Computed values

At the r2SCAN+rVV10 shifted to the HSE06 gap level, trigonal Br6 In1 Li1 Pa1 (P-31c) shows a direct-transition absorption onset at α = 1 × 10⁴ cm⁻¹ of 4.24 eV, a calculated optical absorption onset relative to E$_{g}$ of 1.17 eV, a direct-transition absorption onset at α = 10 × 10⁴ cm⁻¹ of 4.46 eV, a linear absorption coefficient (direct transitions, 589 nm) of 0.00 per μm and an ideal solar cell efficiency for a 0.5 μm thick absorber with direct absorption only of 0.5 %.

At the r2SCAN+rVV10 shifted to the HSE06 gap level, C16H48Si8 (P-1) shows a direct-transition absorption onset at α = 1 × 10⁴ cm⁻¹ of 4.97 eV, a calculated optical absorption onset relative to E$_{g}$ of 0.54 eV, a direct-transition absorption onset at α = 10 × 10⁴ cm⁻¹ of 5.22 eV, a linear absorption coefficient (direct transitions, 589 nm) of 0.00 per μm and an ideal solar cell efficiency for a 0.5 μm thick absorber with direct absorption only of 0.0 %.

At the r2SCAN+rVV10 shifted to the HSE06 gap level, rhombohedral Cl6 Li2 Rb1 Y1 (R-3) shows a direct-transition absorption onset at α = 1 × 10⁴ cm⁻¹ of 6.86 eV, a calculated optical absorption onset relative to E$_{g}$ of 0.17 eV, a direct-transition absorption onset at α = 10 × 10⁴ cm⁻¹ of 6.93 eV, a linear absorption coefficient (direct transitions, 589 nm) of 0.00 per μm and an ideal solar cell efficiency for a 0.5 μm thick absorber with direct absorption only of 0.0 %.

According to r2SCAN shifted to the HSE06 gap, CdZn(SeCN)4 (I-4) has a direct-transition absorption onset at α = 1 × 10⁴ cm⁻¹ of 4.48 eV, a calculated optical absorption onset relative to E$_{g}$ of 0.29 eV, a direct-transition absorption onset at α = 10 × 10⁴ cm⁻¹ of 4.59 eV, a linear absorption coefficient (direct transitions, 589 nm) of 0.00 per μm and an ideal solar cell efficiency for a 0.5 μm thick absorber with direct absorption only of 0.0 %.

According to r2SCAN+U+rVV10 shifted to the HSE06 gap, tetragonal Br4 Rb2 V1 (I4/mmm) has a direct-transition absorption onset at α = 1 × 10⁴ cm⁻¹ of 5.23 eV, a calculated optical absorption onset relative to E$_{g}$ of 1.45 eV, a direct-transition absorption onset at α = 10 × 10⁴ cm⁻¹ of 5.45 eV, a linear absorption coefficient (direct transitions, 589 nm) of 0.00 per μm and an ideal solar cell efficiency for a 0.5 μm thick absorber with direct absorption only of 0.0 %.

At the r2SCAN+rVV10 shifted to the HSE06 gap level, orthorhombic F12 Ge1 S2 (Pnnm) shows a direct-transition absorption onset at α = 1 × 10⁴ cm⁻¹ of 7.31 eV, a calculated optical absorption onset relative to E$_{g}$ of 0.06 eV, a direct-transition absorption onset at α = 10 × 10⁴ cm⁻¹ of 7.51 eV, a linear absorption coefficient (direct transitions, 589 nm) of 0.00 per μm and an ideal solar cell efficiency for a 0.5 μm thick absorber with direct absorption only of 0.0 %.

At the r2SCAN shifted to the HSE06 gap level, monoclinic O2 Sr1 (C2/c) shows a direct-transition absorption onset at α = 1 × 10⁴ cm⁻¹ of 5.36 eV, a calculated optical absorption onset relative to E$_{g}$ of 0.18 eV, a direct-transition absorption onset at α = 10 × 10⁴ cm⁻¹ of 5.64 eV, a linear absorption coefficient (direct transitions, 589 nm) of 0.00 per μm and an ideal solar cell efficiency for a 0.5 μm thick absorber with direct absorption only of 0.0 %.

According to r2SCAN+rVV10 shifted to the HSE06 gap, monoclinic Cl7 Li3 Zr1 (Cm) has a direct-transition absorption onset at α = 1 × 10⁴ cm⁻¹ of 4.74 eV, a calculated optical absorption onset relative to E$_{g}$ of 0.13 eV, a direct-transition absorption onset at α = 10 × 10⁴ cm⁻¹ of 5.26 eV, a linear absorption coefficient (direct transitions, 589 nm) of 0.00 per μm and an ideal solar cell efficiency for a 0.5 μm thick absorber with direct absorption only of 0.0 %.

According to r2SCAN+U shifted to the HSE06 gap, Zn3CoAl8O16 (P-4m2) has a direct-transition absorption onset at α = 1 × 10⁴ cm⁻¹ of 5.27 eV, a calculated optical absorption onset relative to E$_{g}$ of 0.23 eV, a direct-transition absorption onset at α = 10 × 10⁴ cm⁻¹ of 6.26 eV, a linear absorption coefficient (direct transitions, 589 nm) of 0.00 per μm and an ideal solar cell efficiency for a 0.5 μm thick absorber with direct absorption only of 0.0 %.

According to r2SCAN+rVV10 shifted to the HSE06 gap, orthorhombic Ag1 Cd1 Cl4 Na1 (Imma) has a direct-transition absorption onset at α = 1 × 10⁴ cm⁻¹ of 4.07 eV, a calculated optical absorption onset relative to E$_{g}$ of 0.11 eV, a direct-transition absorption onset at α = 10 × 10⁴ cm⁻¹ of 5.43 eV, a linear absorption coefficient (direct transitions, 589 nm) of 0.00 per μm and an ideal solar cell efficiency for a 0.5 μm thick absorber with direct absorption only of 0.0 %.

According to r2SCAN+rVV10 shifted to the HSE06 gap, orthorhombic C$_{7}$H$_{7}$N$_{3}$ (Pca2$_{1}$) has a direct-transition absorption onset at α = 1 × 10⁴ cm⁻¹ of 3.29 eV, a calculated optical absorption onset relative to E$_{g}$ of 0.02 eV, a direct-transition absorption onset at α = 10 × 10⁴ cm⁻¹ of 3.52 eV, a linear absorption coefficient (direct transitions, 589 nm) of 0.00 per μm and an ideal solar cell efficiency for a 0.5 μm thick absorber with direct absorption only of 2.4 %.

According to r2SCAN shifted to the HSE06 gap, trigonal Ho2 O3 (P-3m1) (remark: 4f levels left out) has a direct-transition absorption onset at α = 1 × 10⁴ cm⁻¹ of 5.97 eV, a calculated optical absorption onset relative to E$_{g}$ of 0.14 eV, a direct-transition absorption onset at α = 10 × 10⁴ cm⁻¹ of 6.33 eV, a linear absorption coefficient (direct transitions, 589 nm) of 0.00 per μm and an ideal solar cell efficiency for a 0.5 μm thick absorber with direct absorption only of 0.0 %.

At the r2SCAN shifted to the HSE06 gap level, La2(SO4)3 (C2/c) shows a direct-transition absorption onset at α = 1 × 10⁴ cm⁻¹ of 7.59 eV, a calculated optical absorption onset relative to E$_{g}$ of 0.18 eV, a direct-transition absorption onset at α = 10 × 10⁴ cm⁻¹ of 7.68 eV, a linear absorption coefficient (direct transitions, 589 nm) of 0.00 per μm and an ideal solar cell efficiency for a 0.5 μm thick absorber with direct absorption only of 0.0 %.

According to r2SCAN+rVV10 shifted to the HSE06 gap, triclinic C$_{21}$H$_{23}$NO$_{5}$S (P1) has a direct-transition absorption onset at α = 1 × 10⁴ cm⁻¹ of 4.08 eV, a calculated optical absorption onset relative to E$_{g}$ of 0.02 eV, a direct-transition absorption onset at α = 10 × 10⁴ cm⁻¹ of 4.56 eV, a linear absorption coefficient (direct transitions, 589 nm) of 0.00 per μm and an ideal solar cell efficiency for a 0.5 μm thick absorber with direct absorption only of 0.0 %.

At the r2SCAN shifted to the HSE06 gap level, NaSc2PaS6 (R3) shows a direct-transition absorption onset at α = 1 × 10⁴ cm⁻¹ of 3.06 eV, a calculated optical absorption onset relative to E$_{g}$ of 0.09 eV, a direct-transition absorption onset at α = 10 × 10⁴ cm⁻¹ of 3.29 eV, a linear absorption coefficient (direct transitions, 589 nm) of 0.00 per μm and an ideal solar cell efficiency for a 0.5 μm thick absorber with direct absorption only of 3.8 %.

At the r2SCAN shifted to the HSE06 gap level, monoclinic H2 Na2 Te1 (C2/c) shows a direct-transition absorption onset at α = 1 × 10⁴ cm⁻¹ of 3.86 eV, a calculated optical absorption onset relative to E$_{g}$ of 0.17 eV, a direct-transition absorption onset at α = 10 × 10⁴ cm⁻¹ of 3.97 eV, a linear absorption coefficient (direct transitions, 589 nm) of 0.00 per μm and an ideal solar cell efficiency for a 0.5 μm thick absorber with direct absorption only of 0.2 %.

According to r2SCAN shifted to the HSE06 gap, monoclinic Cu5 O4 Rb3 (P2$_{1}$/c) has a direct-transition absorption onset at α = 1 × 10⁴ cm⁻¹ of 3.21 eV, a calculated optical absorption onset relative to E$_{g}$ of 0.21 eV, a direct-transition absorption onset at α = 10 × 10⁴ cm⁻¹ of 3.65 eV, a linear absorption coefficient (direct transitions, 589 nm) of 0.00 per μm and an ideal solar cell efficiency for a 0.5 μm thick absorber with direct absorption only of 2.6 %.

At the r2SCAN+rVV10 shifted to the HSE06 gap level, C16H14I2N2 (P21/c) shows a direct-transition absorption onset at α = 1 × 10⁴ cm⁻¹ of 4.00 eV, a calculated optical absorption onset relative to E$_{g}$ of 0.11 eV, a direct-transition absorption onset at α = 10 × 10⁴ cm⁻¹ of 4.05 eV, a linear absorption coefficient (direct transitions, 589 nm) of 0.00 per μm and an ideal solar cell efficiency for a 0.5 μm thick absorber with direct absorption only of 0.0 %.

At the r2SCAN shifted to the HSE06 gap level, tetragonal F4 K3 Tl1 (I4/mmm) shows a direct-transition absorption onset at α = 1 × 10⁴ cm⁻¹ of 5.38 eV, a calculated optical absorption onset relative to E$_{g}$ of 0.23 eV, a direct-transition absorption onset at α = 10 × 10⁴ cm⁻¹ of 5.46 eV, a linear absorption coefficient (direct transitions, 589 nm) of 0.00 per μm and an ideal solar cell efficiency for a 0.5 μm thick absorber with direct absorption only of 0.0 %.

At the r2SCAN shifted to the HSE06 gap level, Li2(OH)I (Pnma) shows a direct-transition absorption onset at α = 1 × 10⁴ cm⁻¹ of 5.52 eV, a calculated optical absorption onset relative to E$_{g}$ of 0.07 eV, a direct-transition absorption onset at α = 10 × 10⁴ cm⁻¹ of 6.11 eV, a linear absorption coefficient (direct transitions, 589 nm) of 0.00 per μm and an ideal solar cell efficiency for a 0.5 μm thick absorber with direct absorption only of 0.0 %.

At the r2SCAN+rVV10 shifted to the HSE06 gap level, monoclinic Fr5 Np1 O6 (C2/m) shows a direct-transition absorption onset at α = 1 × 10⁴ cm⁻¹ of 4.21 eV, a calculated optical absorption onset relative to E$_{g}$ of 1.02 eV, a direct-transition absorption onset at α = 10 × 10⁴ cm⁻¹ of 4.46 eV, a linear absorption coefficient (direct transitions, 589 nm) of 0.00 per μm and an ideal solar cell efficiency for a 0.5 μm thick absorber with direct absorption only of 0.3 %.

At the r2SCAN shifted to the HSE06 gap level, trigonal O8 P2 Pa1 Rb2 (P-3) shows a direct-transition absorption onset at α = 1 × 10⁴ cm⁻¹ of 5.00 eV, a calculated optical absorption onset relative to E$_{g}$ of 1.84 eV, a direct-transition absorption onset at α = 10 × 10⁴ cm⁻¹ of 5.14 eV, a linear absorption coefficient (direct transitions, 589 nm) of 0.00 per μm and an ideal solar cell efficiency for a 0.5 μm thick absorber with direct absorption only of 0.2 %.

According to r2SCAN+U shifted to the HSE06 gap, orthorhombic As2 Co7 O12 (Imma) has a direct-transition absorption onset at α = 1 × 10⁴ cm⁻¹ of 3.82 eV, a calculated optical absorption onset relative to E$_{g}$ of 0.88 eV, a direct-transition absorption onset at α = 10 × 10⁴ cm⁻¹ of 4.34 eV, a linear absorption coefficient (direct transitions, 589 nm) of 0.00 per μm and an ideal solar cell efficiency for a 0.5 μm thick absorber with direct absorption only of 0.8 %.

At the r2SCAN+rVV10 shifted to the HSE06 gap level, monoclinic C$_{9}$H$_{4}$Br$_{3}$N (P2$_{1}$/c) shows a direct-transition absorption onset at α = 1 × 10⁴ cm⁻¹ of 3.61 eV, a calculated optical absorption onset relative to E$_{g}$ of 0.00 eV, a direct-transition absorption onset at α = 10 × 10⁴ cm⁻¹ of 3.64 eV, a linear absorption coefficient (direct transitions, 589 nm) of 0.00 per μm and an ideal solar cell efficiency for a 0.5 μm thick absorber with direct absorption only of 0.9 %.